Compound; Space group; System; Method; Result
rhombohedral Ga3BiTe6; R3m, no. 160; at the lattice parameters of BiSb3Te6; rVV10; lowest optical-branch frequency at the BZ center (negative for an imaginary mode) -59.10 cm-1
tetragonal Al2Zn2La; P4/mmm, no. 123; -; HSE06; lowest optical-branch frequency at the BZ center (negative for an imaginary mode) 126.4 cm-1
tetragonal Ru3Ti2Nb; P4/mmm, no. 123; -; HSE06; lowest optical-branch frequency at the BZ center (negative for an imaginary mode) 112.4 cm-1
PdSnBi2; Cmmm; -; r2SCAN; lowest optical-branch frequency at the BZ center (negative for an imaginary mode) 29.49 cm-1
monoclinic Mo2SrBaO8; Pm, no. 6; under biaxial strain of -0.8% in the (100) plane; PET-OMAD-S (machine-learned potential); lowest optical-branch frequency at the BZ center (negative for an imaginary mode) 41.72 cm-1
orthorhombic CaSrBa2; Pmmm, no. 47; -; PET-MAD-S 1.6 (machine-learned potential); lowest optical-branch frequency at the BZ center (negative for an imaginary mode) 35.97 cm-1
orthorhombic Al5P4As; Imm2, no. 44; under 2 GPa; r2SCAN; "lowest optical-branch frequency at the BZ center (negative for an imaginary mode) 94.68 cm-1; lattice thermal conductivity at 300 K, averaged over x, y and z 51.03 W m-1 K-1; direction-averaged lattice contribution to the thermal conductivity at 300 K with every element isotopically pure 51.03 W m-1 K-1"
tetragonal Ru2CaGeAs; I4mm, no. 107; -; r2SCAN; lowest optical-branch frequency at the BZ center (negative for an imaginary mode) 144.3 cm-1
orthorhombic PdLa2Si3; Pmm2, no. 25; under biaxial strain of +2% in the (001) plane; PET-MAD-S 1.6 (machine-learned potential); lowest optical-branch frequency at the BZ center (negative for an imaginary mode) 73.95 cm-1
tetragonal GaMn2Si; P4/mmm, no. 123; at the lattice parameters of Mn2AlSi; PBEsol; lowest optical-branch frequency at the BZ center (negative for an imaginary mode) 189.4 cm-1
rhombohedral TiYP2; R-3m, no. 166; -; PET-MAD-S 1.6 (machine-learned potential); lowest optical-branch frequency at the BZ center (negative for an imaginary mode) 153.2 cm-1
tetragonal ZrSr2O3F2; P4/nmm, no. 129; at the lattice parameters of Sr2TiO3F2; PBEsol; "lowest optical-branch frequency at the BZ center (negative for an imaginary mode) 49.57 cm-1; mean electronic dielectric constant ε∞ 3.467; polarization-averaged long-wavelength refractive index 1.862; Δn (ne − no) -0.072"
cubic InIrRhTi; F-43m, no. 216; -; PBEsol; lowest optical-branch frequency at the BZ center (negative for an imaginary mode) 121.2 cm-1
Li3As; Pm-3n; on the lattice of Li3P; PBEsol; "lowest optical-branch frequency at the BZ center (negative for an imaginary mode) 139.0 cm-1; Δn (ne − no) 0.000"
tetragonal Ti2LaSrO6; I-42m, no. 121; -; PBEsol; lowest optical-branch frequency at the BZ center (negative for an imaginary mode) -41.28 cm-1
monoclinic CaSbO2Cl; P21/m, no. 11; -; PBEsol; "lowest optical-branch frequency at the BZ center (negative for an imaginary mode) 86.42 cm-1; mean electronic dielectric constant ε∞ 4.038; polarization-averaged long-wavelength refractive index 2.010"